Q: What does HISS give for interstitial O in amorphous In-Zn oxide (In:Zn = 1:3) (at a site where it rests at charge 0 as a peroxide ion, with O bonded to Zn at 1.98 Å, Zn at 2.00 Å, and O bonded to Zn at 1.99 Å, In at 2.14 Å) (remark: a learned potential made the glass; not checked against measurements, and a related check on crystals missed; a single hole may be bound too weakly; one site in one model; includes a lasting rearrangement of the glass)?
A: The effective correlation energy U_eff is -1.37 eV.

Q: What does HSE06+D3(BJ) give for an extra oxygen atom in an interstitial position near the boundary between Al2O3 (amorphous) and MoS2 (monolayer) (d = 2.1 Å from interface 1 (a-Al2O3 side), Al_1O_1 neighbour shell at q = +2, Al_2H_1 at q = -2) (remark: one site in one model; includes a wider rearrangement of the stack; not converged with the cell's size; an unsure charge correction; its depth differs with its charge; this method missed its lab check)?
A: The U_eff = E(q+1) + E(q−1) − 2E(q) at q = +1 is -1.33 eV.

Q: What does r²SCAN give for a Ga vacancy near the interface of SiO2 on the polar faces of Al0.25Ga0.75N (3.2 Å into the Al0.25Ga0.75N from interface 1, the metal face, (0001), of Al0.25Ga0.75N against SiO2, at a site bonded to 4 N) (remark: one site in one model; the same calculation in HSE06 missed its lab check)?
A: The U_eff = E(q+1) + E(q−1) − 2E(q) at q = -1 is 0.51 eV.

Task: estimate the TASK result for interstitial O near the interface of amorphous Al2O3 on amorphous InGa3Zn2O8 (5.8 Å into the amorphous InGa3Zn2O8 from interface 1, bonded to 1 O at charge +2, bonded to 1 Ga + 2 In + 1 Zn at charge -2) (remark: one site in one model; the defect moves or rebonds away from this site; its depth differs with its charge; the same calculation in HSE06 missed its lab check).
Answer: U_eff = E(q+1) + E(q−1) − 2E(q) at q = 0 0.54 eV and U_eff = E(q+1) + E(q−1) − 2E(q) at q = -1 -0.56 eV

Task: estimate the r²SCAN result for the C-for-Si substitution in the near-interface region of the SiO2/4H-SiC(1-100) stack (site coordinated to 4 C in the 4H-SiC layer, at a distance of 2.1 Å from interface 2) (remark: one site in one model; the same calculation in HSE06 missed its lab check).
Answer: U_eff = E(q+1) + E(q−1) − 2E(q) at q = 0 4.03 eV

Task: estimate the DD-PBE0 result for N on O's site in amorphous In-Ga-Zn oxide (In:Ga:Zn = 1:1:4) (at an O site originally bonded to Ga at 1.83 Å, Zn at 1.98 Å, In at 2.05 Å) (remark: a learned potential made the glass; not checked against measurements, and a related check on crystals missed; a single hole may be bound too weakly; one site in one model; includes a lasting rearrangement of the glass).
Answer: effective correlation energy U_eff -0.24 eV

Q: What does TASK give for near-interface O interstitial in the o-Hf0.5Zr0.5O2(100)/a-SiO2 stack (0.8 Å from interface 2 on the a-SiO2 side, q = +2: 1 O + 1 Si neighbours, q = -2: 1 Hf + 2 Si neighbours) (remark: one site in one model; not converged with the cell's size; the same calculation in HSE06 missed its lab check)?
A: The U_eff = E(q+1) + E(q−1) − 2E(q) at q = -1 is -0.85 eV.

Task: estimate the HISS result for interstitial H near the interface of SiO2 on Si(001) (model 2) (1.2 Å into the Si from interface 1, bonded to 2 Si at charge +1, bonded to 1 O at charge -1) (remark: one site in one model; the H stays a proton, with its electrons on the stack's own atoms; the same calculation in HSE06 missed its lab check).
Answer: U_eff = E(q+1) + E(q−1) − 2E(q) at q = 0 0.50 eV

Q: What does HSE give for Ga_Si near the Si3N4/GaN polar-face interfaces (interface 1 between GaN (Ga face, (0001)) and amorphous Si3N4, 1.7 Å into the Si3N4, 4 N nearest neighbours) (remark: one site in one model; involves a charge at which the stack's own anions bond to each other; this method missed its lab check)?
A: The U_eff = E(q+1) + E(q−1) − 2E(q) at q = 0 is 0.43 eV.

Task: estimate the r²SCAN result for interstitial H near the interface of Al2SiO5 on GaN(0001) (3.3 Å into the amorphous Al2SiO5 from interface 2, the N face, (000-1), of GaN against Al2SiO5, bonded to 1 O at charge +1, bonded to 2 Al at charge -1) (remark: one site in one model; includes a wider rearrangement of the stack; not converged with the cell's size; the same calculation in HSE06 missed its lab check).
Answer: U_eff = E(q+1) + E(q−1) − 2E(q) at q = 0 -3.90 eV

Task: estimate the HISS result for In_As close to the HfO2–InAs(001) interface, InAs In-terminated (1.1 Å into the InAs from interface 2, the lower cation-terminated (001) face of InAs against HfO2, at a site bonded to 4 In) (remark: one site in one model; includes a wider rearrangement of the stack; not converged with the cell's size; the same calculation in HSE06 missed its lab check).
Answer: U_eff = E(q+1) + E(q−1) − 2E(q) at q = +3 -0.94 eV

Q: What does HSE give for H_i near the a-ZrO2/a-Al2O3 interface (depth of 0.3 Å in amorphous Al2O3 from interface 2, 1 O neighbor(s) in charge state +1, 2 Zr neighbor(s) in charge state -1) (remark: one site in one model; the H stays a proton, with its electrons on the stack's own atoms; this method missed its lab check)?
A: The U_eff = E(q+1) + E(q−1) − 2E(q) at q = 0 is -2.29 eV.

Q: What does r²SCAN give for interstitial O in amorphous In-Ga-Zn oxide (In:Ga:Zn = 1:3:2) (at a site where it rests at charge 0 as a peroxide ion, with O bonded to Ga at 1.94 Å, Ga at 2.12 Å, and O bonded to Zn at 2.02 Å, Ga at 2.16 Å, Zn at 2.19 Å) (remark: a learned potential made the glass; not checked against measurements, and a related check on crystals missed; a single hole may be bound too weakly; one site in one model; a lower form of another sort isn't counted)?
A: The effective correlation energy U_eff is -0.02 eV.

Task: estimate the HSE result for interstitial H near the interface of orthorhombic Hf0.5Zr0.5O2(100) on amorphous Al2O3 (3.6 Å into the amorphous Al2O3 from interface 1, bonded to 1 O at charge +1, bonded to 2 Al at charge -1) (remark: one site in one model; includes a wider rearrangement of the stack; this method missed its lab check).
Answer: U_eff = E(q+1) + E(q−1) − 2E(q) at q = 0 -3.21 eV

Task: estimate the TASK result for an As vacancy near the interface of pseudomorphic In0.5Al0.5As on In0.5Ga0.5As(001) (at a depth of 6.6 Å in the In0.5Ga0.5As from interface 1, with 2 Ga + 2 In as nearest neighbors) (remark: one site in one model; not converged with the cell's size; the same calculation in HSE06 missed its lab check).
Answer: U_eff = E(q+1) + E(q−1) − 2E(q) at q = 0 0.00 eV and U_eff = E(q+1) + E(q−1) − 2E(q) at q = -1 0.43 eV

Task: estimate the HISS result for interstitial Si near the interface of Si4O5N2 on Si(001) (1.2 Å into the Si from interface 1, bonded to 1 N + 1 O + 1 Si at charge +2, bonded to 1 N + 3 Si at charge 0) (remark: one site in one model; the same calculation in HSE06 missed its lab check).
Answer: U_eff = E(q+1) + E(q−1) − 2E(q) at q = +1 -0.23 eV

Q: What does TASK give for a near-interface Ge vacancy, SiO2 on relaxed (001) Si0.25Ge0.75 (at a depth of 4.7 Å in the Si0.25Ge0.75 from interface 2, with 3 Ge + 1 Si as nearest neighbors) (remark: one site in one model; includes a wider rearrangement of the stack; not converged with the cell's size; a broken-symmetry spin state; the same calculation in HSE06 missed its lab check)?
A: The U_eff = E(q+1) + E(q−1) − 2E(q) at q = -1 is 0.54 eV, the U_eff = E(q+1) + E(q−1) − 2E(q) at q = -2 is 0.29 eV and the U_eff = E(q+1) + E(q−1) − 2E(q) at q = -3 is 0.39 eV.

Task: estimate the TASK result for the As_Al substitutional defect near the Al2O3/In0.5Ga0.5As(001) interface (cation-terminated In0.5Ga0.5As face) (3.2 Å into the amorphous Al2O3 from interface 1, the upper cation-terminated (001) face of In0.5Ga0.5As against Al2O3, at a site bonded to 4 O) (remark: one site in one model; not converged with the cell's size; the same calculation in HSE06 missed its lab check).
Answer: U_eff = E(q+1) + E(q−1) − 2E(q) at q = +1 -2.49 eV

Q: What does HSE give for P-on-In defect near the interface of Al2O3 on an In-terminated InP(001) substrate (d = 0.4 Å from interface 1 on the InP side, upper InP (001) face with cation termination contacting Al2O3, 3×O + 2×P coordination) (remark: one site in one model; a charge may be bound only by the small cell; this method missed its lab check)?
A: The U_eff = E(q+1) + E(q−1) − 2E(q) at q = 0 is 1.44 eV and the U_eff = E(q+1) + E(q−1) − 2E(q) at q = -1 is -0.48 eV.

Q: What does r²SCAN give for Ga vacancy (V_Ga) near the heterojunction of pseudomorphic In0.5Ga0.5As with InP(001) (8.1 Å deep in In0.5Ga0.5As, measured from interface 1, 4-fold coordinated by As) (remark: one site in one model; the defect moves or rebonds away from this site; not converged with the cell's size; a broken-symmetry spin state; the same calculation in HSE06 missed its lab check)?
A: The U_eff = E(q+1) + E(q−1) − 2E(q) at q = 0 is -0.48 eV.

Q: What does HSE give for N at the O site near the GaN(0001) interface with Al2O3 on top (interface 1 between GaN (Ga face, (0001)) and amorphous Al2O3, 2.7 Å into the Al2O3, 3 Al nearest neighbours) (remark: one site in one model; includes a wider rearrangement of the stack; not converged with the cell's size; this method missed its lab check)?
A: The U_eff = E(q+1) + E(q−1) − 2E(q) at q = 0 is 1.21 eV.

Q: What does HSE06 (relaxed in HSE06) give for an interstitial O2 molecule in amorphous Ga-Zn oxide (Ga:Zn = 1:2) (mean over sites beside voids) (remark: a learned potential made the glass; not checked against measurements, and a related check on crystals missed)?
A: The effective correlation energy U_eff is 0.06 eV.

Task: estimate the HISS result for an O vacancy near the interface of amorphous La2O3 on amorphous SiO2 (5.8 Å into the amorphous SiO2 from interface 2, at a site bonded to 2 Si) (remark: one site in one model; includes a wider rearrangement of the stack; not converged with the cell's size; an unsure charge correction; the same calculation in HSE06 missed its lab check).
Answer: U_eff = E(q+1) + E(q−1) − 2E(q) at q = +1 -3.26 eV

Q: What does r²SCAN give for a silicon vacancy close to the Si(001)/Al2O3 interface (8.6 Å into the Si from interface 2, the lower (001) face of Si against Al2O3, at a site bonded to 4 Si) (remark: one site in one model; a nearby site is lower; a lower state of another sort isn't counted; a broken-symmetry spin state; the same calculation in HSE06 missed its lab check)?
A: The U_eff = E(q+1) + E(q−1) − 2E(q) at q = +1 is 0.44 eV.

Q: What does TASK give for interstitial O near the interface of HfO2 on GaN(0001) (5.4 Å into the GaN from interface 2, the N face, (000-1), of GaN against HfO2, bonded to 4 Ga at charge +2, bonded to 2 Ga + 1 N at charge 0) (remark: one site in one model; includes a wider rearrangement of the stack; the defect moves or rebonds away from this site; the same calculation in HSE06 missed its lab check)?
A: The U_eff = E(q+1) + E(q−1) − 2E(q) at q = +1 is -0.33 eV.

Task: estimate the HISS result for a Ga vacancy near the interface between HfO2 and GaAs(110) (in GaAs, 3.3 Å off interface 2, lower face (110) of GaAs against HfO2, bonded to 4 As) (remark: one site in one model; the defect moves or rebonds away from this site; a broken-symmetry spin state; the same calculation in HSE06 missed its lab check).
Answer: U_eff = E(q+1) + E(q−1) − 2E(q) at q = 0 -0.87 eV

Q: What does HSE06 (relaxed in HSE06) give for O interstitial in amorphous In-Ga-Zn-O (In:Ga:Zn = 3:1:1) (at a site where it relaxes in charge state 0 to a peroxide ion, with O–In bonds of 2.26, 2.29 and 2.31 Å on one O and 2.27 and 2.28 Å on the other) (remark: a learned potential made the glass; not checked against measurements, and a related check on crystals missed; one site in one model; includes a lasting rearrangement of the glass)?
A: The effective correlation energy U_eff is -0.48 eV.

Q: What does HISS give for F_i near the a-Al2O3/a-InGaZn4O7 interface (3.7 Å from interface 1 in a-Al2O3, bonded to 1 Al for q = +1 and to 2 Al for q = -1) (remark: one site in one model; includes a wider rearrangement of the stack; involves a charge at which the stack's own anions bond to each other; the defect moves or rebonds away from this site; its depth differs with its charge; the same calculation in HSE06 missed its lab check)?
A: The U_eff = E(q+1) + E(q−1) − 2E(q) at q = 0 is -0.83 eV.

Q: What does r²SCAN give for N_i near the SiO2/Si3N4 interface (1.7 Å from interface 1 in a-SiO2, bonded to 3 Si for q = +1 and to 2 Si for q = -3) (remark: one site in one model; includes a wider rearrangement of the stack; the defect moves or rebonds away from this site; not converged with the cell's size; its depth differs with its charge; the same calculation in HSE06 missed its lab check)?
A: The U_eff = E(q+1) + E(q−1) − 2E(q) at q = -1 is 1.39 eV and the U_eff = E(q+1) + E(q−1) − 2E(q) at q = -2 is -1.21 eV.

Q: What does TASK give for interstitial Si near the interface of HfO2/SiO2 on Si(001) (2.2 Å into the amorphous SiO2 from interface 2, the first interface of SiO2 with HfO2, bonded to 4 O at charge +2, bonded to 2 O at charge 0) (remark: one site in one model; includes a wider rearrangement of the stack; the defect moves or rebonds away from this site; not converged with the cell's size; its depth differs with its charge; the same calculation in HSE06 missed its lab check)?
A: The U_eff = E(q+1) + E(q−1) − 2E(q) at q = +1 is -1.27 eV.

Task: estimate the HISS result for H_i near the a-Al2O3/a-SiO2 interface (depth of 3.0 Å in amorphous Al2O3 from interface 1, 1 O neighbor(s) in charge state +1, 2 Al neighbor(s) in charge state -1) (remark: one site in one model; includes a wider rearrangement of the stack; the H stays a proton, with its electrons on the stack's own atoms; its depth differs with its charge; the same calculation in HSE06 missed its lab check).
Answer: U_eff = E(q+1) + E(q−1) − 2E(q) at q = 0 -1.84 eV

Task: estimate the HSE result for In on Hf's site near the interface of amorphous HfO2 on amorphous InGa3Zn2O8 (5.7 Å into the amorphous HfO2 from interface 2, at a site bonded to 7 O) (remark: one site in one model; includes a wider rearrangement of the stack; involves a charge at which the stack's own anions bond to each other; not converged with the cell's size; this method missed its lab check).
Answer: U_eff = E(q+1) + E(q−1) − 2E(q) at q = 0 -1.21 eV